First-principles data

LAK ΔSCF on r2SCAN geometries predicts that a Zn atom (neighbours O at 1.89, 1.94, 1.96 and 2.06 Å; nearest metal In at 2.97 Å; 2.29 Å from the defect) at interstitial H (charge +1; as a hydroxyl; nearest metals Zn at 2.3 Å, Zn at 2.5 Å, In at 2.6 Å, In at 2.8 Å and In at 2.8 Å) in amorphous phase of In-Ga-Zn-O with 3:1:1 cation stoichiometry (remark: not checked against measurements; a learned potential made the glass; includes a lasting rearrangement of the glass; without the cell's charged background, about 0.2 eV higher per unit of positive charge) has a core-level Zn 2p binding-energy shift (relative to its element's mean in the defect-free film) of 0.22 eV. r2SCAN ΔSCF gives the nearest metal to an H on metal at an O vacancy holding two H (charge 0) in amorphous phase of In-Ga-Zn-O with 3:1:2 cation stoichiometry (remark: not checked against measurements; a learned potential made the glass; some sites include a lasting rearrangement of the glass) a core-level Zn 2p binding-energy shift (relative to its element's mean in the defect-free film, mean over 5 sites where that is Zn) of 0.01 eV, a core-level Zn 2p binding-energy shift (relative to its element's mean in the defect-free film, lowest of 5 sites where that is Zn) of -0.30 eV, a core-level Zn 2p binding-energy shift (relative to its element's mean in the defect-free film, highest of 5 sites where that is Zn) of 0.49 eV and a scatter (1σ) of the core-level Zn 2p binding-energy shift (over 5 sites where that is Zn) of 0.29 eV. LAK ΔSCF on r2SCAN geometries gives a Zn atom (neighbours O at 1.90, 1.91, 2.02 and 2.04 Å; nearest metal Zn at 2.86 Å; 2.56 Å from the defect) at interstitial H (charge +1; as a hydroxyl; nearest metals Zn at 2.3 Å, Zn at 2.4 Å, Zn at 2.6 Å, In at 2.8 Å and Zn at 3.0 Å) in amorphous phase of In-Ga-Zn-O with 5:1:3 cation stoichiometry (remark: not checked against measurements; a learned potential made the glass; without the cell's charged background, about 0.2 eV higher per unit of positive charge) a core-level Zn 2p binding-energy shift (relative to its element's mean in the defect-free film) of 0.23 eV. HSE06 ΔSCF on r2SCAN geometries predicts that a Zn atom (neighbours O at 1.90, 1.91, 2.04, 2.19 and 2.43 Å; nearest metal Zn at 2.58 Å; 2.49 Å from the defect) at interstitial H (charge +1; as a hydroxyl; nearest metals Zn at 2.4 Å, Zn at 2.5 Å, In at 2.5 Å, Ga at 2.7 Å and In at 2.7 Å) in amorphous phase of In-Ga-Zn-O with 2:1:3 cation stoichiometry (remark: not checked against measurements; a learned potential made the glass; includes a lasting rearrangement of the glass; without the cell's charged background, about 0.2 eV higher per unit of positive charge) has a core-level Zn 2p binding-energy shift (relative to its element's mean in the defect-free film) of -0.02 eV. r2SCAN ΔSCF predicts that the nearest metal to an H on metal at an O vacancy holding one H (charge -1; with two electrons trapped on metals) in amorphous phase of In-Ga-Zn-O with 3:2:1 cation stoichiometry (remark: not checked against measurements; a learned potential made the glass; without the cell's charged background, about 0.2 eV higher per unit of positive charge; most sites may ionize in a larger cell; some sites include a lasting rearrangement of the glass; most sites are probably less stable than at charge +1) has a core-level Zn 2p binding-energy shift (relative to its element's mean in the defect-free film, highest of 4 sites where that is Zn) of 0.44 eV. PBEsol ΔSCF on r2SCAN geometries predicts that the Zn–Si complex (Zn$_\text{Al}$–Si$_\text{Al}$) in sapphire (Al$_{2}$O$_{3}$) (charge 0, atom: Zn with 6 O at 1.91 to 2.25 Å, part of the defect) (remark: such values missed their lab check, which had only other elements) has a core-level Zn 2p binding-energy shift (relative to Zn on Al's site at charge -1) of 0.59 eV. r2SCAN ΔSCF gives a Zn atom (with a share of the trapped electrons; neighbours O at 1.95, 1.98 and 2.05 Å; nearest metal In at 2.64 Å; 1.61 Å from the defect) at an O vacancy (charge 0; the missing O was bonded to 3 In and 1 Zn; nearest metals Zn at 1.6 Å, In at 2.0 Å, In at 2.0 Å, In at 2.9 Å and In at 3.1 Å) in amorphous indium zinc oxide with an atomic In:Zn ratio of 1:1 (remark: not checked against measurements; a learned potential made the glass) a core-level Zn 2p binding-energy shift (relative to its element's mean in the defect-free film) of 0.34 eV. LAK ΔSCF on r2SCAN geometries predicts that a Zn atom (neighbours O at 1.93, 1.97, 2.03 and 2.05 Å; nearest metal Ga at 3.04 Å) in amorphous gallium zinc oxide with an atomic Ga:Zn ratio of 5:1 (pristine structure from quench run 4) (remark: not checked against measurements; a learned potential made the glass) has a core-level Zn 2p binding-energy shift (relative to its element's mean in the defect-free film) of -0.35 eV. HSE06 ΔSCF on r2SCAN geometries gives a Zn atom (neighbours O at 1.90, 1.91 and 1.93 Å; nearest metal Zn at 2.97 Å; 2.21 Å from the defect) at an O vacancy (charge +2; the missing O was bonded to 3 In and 1 Zn; nearest metals In at 2.2 Å, Zn at 2.2 Å, In at 2.5 Å, In at 2.5 Å and Zn at 3.2 Å) in amorphous indium zinc oxide with an atomic In:Zn ratio of 1:2 (remark: not checked against measurements; a learned potential made the glass; includes a lasting rearrangement of the glass; without the cell's charged background, about 0.2 eV higher per unit of positive charge) a core-level Zn 2p binding-energy shift (relative to its element's mean in the defect-free film) of 0.71 eV. r2SCAN ΔSCF predicts that a Zn atom (neighbours O at 1.90, 1.94 and 1.99 Å; H at 1.81 Å; nearest metal Zn at 2.88 Å; 1.74 Å from the defect) at an O vacancy holding one H (charge +1; as H on metal; the missing O was bonded to 2 In and 2 Zn; nearest metals Zn at 1.7 Å, In at 2.0 Å, In at 2.6 Å, Zn at 2.8 Å and Zn at 3.0 Å) in amorphous In-Ga-Zn oxide (In:Ga:Zn = 5:1:6) (remark: not checked against measurements; a learned potential made the glass; without the cell's charged background, about 0.2 eV higher per unit of positive charge) has a core-level Zn 2p binding-energy shift (relative to its element's mean in the defect-free film) of 0.27 eV. HSE06 ΔSCF on r2SCAN geometries predicts that a Zn atom (neighbours O at 1.95, 1.97, 2.06 and 2.08 Å; nearest metal Ga at 3.05 Å; 3.1 Å from the defect) at an O vacancy (charge +2; the missing O was bonded to 1 In, 1 Ga and 1 Zn; nearest metals Ga at 2.0 Å, Zn at 2.3 Å, In at 2.8 Å, Ga at 3.1 Å and Zn at 3.1 Å) in amorphous phase of In-Ga-Zn-O with 1:4:1 cation stoichiometry (remark: not checked against measurements; a learned potential made the glass; includes a lasting rearrangement of the glass; without the cell's charged background, about 0.2 eV higher per unit of positive charge) has a core-level Zn 2p binding-energy shift (relative to its element's mean in the defect-free film) of 0.53 eV. r2SCAN ΔSCF predicts that a Zn atom (with a share of the trapped electrons; neighbours O at 1.98, 2.06 and 2.15 Å; nearest metal Zn at 2.44 Å; 1.75 Å from the defect) at an O vacancy with one H 3.7 Å away (charge -1; as H on metal; the missing O was bonded to 4 Zn; the metals nearest to the vacant site are Zn at 1.3 Å, Zn at 1.7 Å, Zn at 1.7 Å, Zn at 2.8 Å and In at 3.3 Å) in amorphous In-Zn oxide (In:Zn = 1:3) (remark: not checked against measurements; a learned potential made the glass; it may ionize in a larger cell; metals trap two of the electrons, and in HSE06 such forms are almost never as stable as charge +1; includes a lasting rearrangement of the glass; without the cell's charged background, about 0.2 eV higher per unit of positive charge) has a core-level Zn 2p binding-energy shift (relative to its element's mean in the defect-free film) of -0.31 eV.